1. tetragonal ordered Ba0.5Sr0.5Te2 (P4/nbm): r2SCAN+rVV10 F_vib(50 K) 15 meV/atom, F_vib(100 K) 6 meV/atom, F_vib(200 K) -26 meV/atom, F_vib(298 K) -71 meV/atom, F_vib(600 K) -252 meV/atom, F_vib(1000 K) -552 meV/atom